First-principles data

compound, system, method, remark, result
amorphous Ga-Zn mixed oxide with a molar Ga-to-Zn ratio of 1:5, "Zn atom (bonded to 4 O; 3.91 Å from the defect) at an O vacancy holding two H (charge +2; as one H on metal and a hydroxyl; the missing O was bonded to 4 Zn; nearest metals Zn at 2.1 Å, Zn at 2.2 Å, Zn at 2.3 Å, Zn at 2.8 Å and Zn at 3.7 Å)", DFT-r2SCAN, "not checked against measurements; a learned potential made the glass; without the cell's charged background, about 0.2 eV higher per unit of positive charge; with the core hole its sign may differ", initial-state zinc 1s core-electron binding energy minus its mean value in the film without defects 0.08 eV; initial-state ΔBE(Zn 1s) vs. the same atom without the defect -0.09 eV
amorphous In-Ga-Zn oxide (In:Ga:Zn = 5:1:6), "Zn atom (bonded to 3 O; to 4 O without the defect; 3.45 Å from the defect) at an O vacancy holding one H (charge +1; as H on metal; the missing O was bonded to 1 In, 1 Ga and 2 Zn; nearest metals Zn at 1.9 Å, In at 2.0 Å, Ga at 2.9 Å, Zn at 3.5 Å and Zn at 3.6 Å)", DFT-r2SCAN, "not checked against measurements; a learned potential made the glass; includes a lasting rearrangement of the glass; without the cell's charged background, about 0.2 eV higher per unit of positive charge; with the core hole its sign may differ", initial-state zinc 1s core-electron binding energy minus its mean value in the film without defects 1.46 eV; initial-state ΔBE(Zn 1s) vs. the same atom without the defect 1.13 eV
glassy InGaZnO4, "Zn atom (bonded to 6 O; 3.92 Å from the defect) at an O vacancy holding two H (charge 0; as two H on metals; the missing O was bonded to 3 In and 1 Ga; nearest metals Ga at 1.7 Å, In at 2.1 Å, In at 2.3 Å, In at 2.6 Å and Zn at 3.4 Å)", DFT-r2SCAN, not checked against measurements; a learned potential made the glass; with the core hole its sign may differ, initial-state zinc 1s core-electron binding energy minus its mean value in the film without defects -0.18 eV; initial-state ΔBE(Zn 1s) vs. the same atom without the defect 0.02 eV
"amorphous mixed oxide of indium, gallium and zinc in the atomic proportions 3:1:2", "Zn atom (bonded to 4 O; 3.89 Å from the defect) at interstitial H (charge -1; as H on metal; nearest metals In at 1.8 Å, Ga at 2.2 Å, Zn at 2.3 Å, In at 3.1 Å and In at 3.3 Å)", DFT-r2SCAN, "not checked against measurements; a learned potential made the glass; usually not the lowest form at this charge; without the cell's charged background, about 0.2 eV higher per unit of positive charge; with the core hole its sign may differ", initial-state zinc 1s core-electron binding energy minus its mean value in the film without defects -0.07 eV; initial-state ΔBE(Zn 1s) vs. the same atom without the defect -0.22 eV
"amorphous mixed oxide of indium, gallium and zinc in the atomic proportions 1:3:6", "Zn atom (bonded to 4 O and 1 H; to 5 O without the defect; 2.20 Å from the defect) at an O vacancy holding one H (charge -1; as H on metal; the missing O was bonded to 2 Ga and 2 Zn; nearest metals Ga at 1.8 Å, Ga at 2.2 Å, Zn at 2.4 Å, Zn at 2.6 Å and Zn at 2.9 Å)", DFT-r2SCAN, "not checked against measurements; a learned potential made the glass; metals trap two of the electrons, and in HSE06 such forms are almost never as stable as charge +1; without the cell's charged background, about 0.2 eV higher per unit of positive charge; with the core hole its sign may differ", initial-state zinc 1s core-electron binding energy minus its mean value in the film without defects 0.63 eV; initial-state ΔBE(Zn 1s) vs. the same atom without the defect 0.36 eV
amorphous In-Zn mixed oxide with a molar In-to-Zn ratio of 1:5, "Zn atom (bonded to 3 O and 1 H; to 4 O without the defect; 1.66 Å from the defect) at interstitial H (charge -1; as H on metal; nearest metals Zn at 1.6 Å, Zn at 1.7 Å, Zn at 2.7 Å, Zn at 2.7 Å and Zn at 2.8 Å)", DFT-r2SCAN, "not checked against measurements; a learned potential made the glass; usually not the lowest form at this charge; without the cell's charged background, about 0.2 eV higher per unit of positive charge; with the core hole its sign may differ", initial-state zinc 1s core-electron binding energy minus its mean value in the film without defects 0.61 eV; initial-state ΔBE(Zn 1s) vs. the same atom without the defect 0.06 eV
"amorphous mixed oxide of indium, gallium and zinc in the atomic proportions 2:1:2", "Zn atom (bonded to 4 O; 3.16 Å from the defect) at interstitial H (charge -1; as H on metal; nearest metals Zn at 1.6 Å, In at 2.1 Å, Zn at 2.5 Å, Ga at 2.5 Å and Zn at 3.2 Å)", DFT-r2SCAN, "not checked against measurements; a learned potential made the glass; usually not the lowest form at this charge; includes a lasting rearrangement of the glass; without the cell's charged background, about 0.2 eV higher per unit of positive charge; with the core hole its sign may differ", initial-state zinc 1s core-electron binding energy minus its mean value in the film without defects -0.29 eV; initial-state ΔBE(Zn 1s) vs. the same atom without the defect -0.16 eV
"amorphous mixed oxide of indium, gallium and zinc in the atomic proportions 4:2:3", "Zn atom (bonded to 5 O; 3.16 Å from the defect) at interstitial H (charge -1; as H on metal; nearest metals In at 1.8 Å, In at 2.1 Å, Zn at 2.5 Å, Ga at 2.5 Å and Zn at 3.2 Å)", DFT-r2SCAN, "not checked against measurements; a learned potential made the glass; usually not the lowest form at this charge; without the cell's charged background, about 0.2 eV higher per unit of positive charge; with the core hole its sign may differ", initial-state zinc 1s core-electron binding energy minus its mean value in the film without defects -0.64 eV; initial-state ΔBE(Zn 1s) vs. the same atom without the defect 0.23 eV
amorphous In-Ga-Zn oxide (In:Ga:Zn = 1:1:4), "Zn atom (bonded to 4 O and 1 H; to 4 O without the defect; 2.04 Å from the defect) at an O vacancy holding one H (charge -1; as H on metal; the missing O was bonded to 1 In and 3 Zn; nearest metals Ga at 1.5 Å, In at 1.8 Å, Zn at 2.5 Å, Zn at 2.6 Å and Zn at 3.3 Å)", DFT-r2SCAN, "not checked against measurements; a learned potential made the glass; metals trap two of the electrons, and in HSE06 such forms are almost never as stable as charge +1; without the cell's charged background, about 0.2 eV higher per unit of positive charge; with the core hole its sign may differ", initial-state zinc 1s core-electron binding energy minus its mean value in the film without defects -0.17 eV; initial-state ΔBE(Zn 1s) vs. the same atom without the defect 0.35 eV
"amorphous mixed oxide of indium, gallium and zinc in the atomic proportions 1:1:2", "Zn atom (bonded to 3 O; 3.37 Å from the defect) at an O vacancy holding one H (charge +1; as H on metal; the missing O was bonded to 2 Ga and 1 Zn; nearest metals Ga at 1.7 Å, Ga at 1.9 Å, Zn at 2.0 Å, In at 3.2 Å and Zn at 3.4 Å)", DFT-r2SCAN, "not checked against measurements; a learned potential made the glass; without the cell's charged background, about 0.2 eV higher per unit of positive charge; with the core hole its sign may differ", initial-state zinc 1s core-electron binding energy minus its mean value in the film without defects 0.77 eV; initial-state ΔBE(Zn 1s) vs. the same atom without the defect -0.04 eV
amorphous Ga-Zn mixed oxide with a molar Ga-to-Zn ratio of 1:2, "Zn atom (neighbours O at 2.00, 2.02, 2.12, 2.16 and 2.17 Å; nearest metal Zn at 2.82 Å), defect-free, quenched sample 2", DFT-r2SCAN, not checked against measurements; a learned potential made the glass, initial-state zinc 1s core-electron binding energy minus its mean value in the film without defects -0.07 eV
amorphous In-Zn mixed oxide with a molar In-to-Zn ratio of 1:2, "Zn atom (bonded to 4 O; 3.68 Å from the defect) at interstitial H (charge -1; as a hydroxyl; nearest metals Zn at 2.5 Å, Zn at 2.5 Å, In at 2.5 Å, Zn at 2.6 Å and Zn at 2.8 Å)", DFT-r2SCAN, "not checked against measurements; a learned potential made the glass; metals trap two of the electrons, and in HSE06 such forms are almost never as stable as charge +1; without the cell's charged background, about 0.2 eV higher per unit of positive charge; with the core hole its sign may differ", initial-state zinc 1s core-electron binding energy minus its mean value in the film without defects 0.36 eV; initial-state ΔBE(Zn 1s) vs. the same atom without the defect 0.17 eV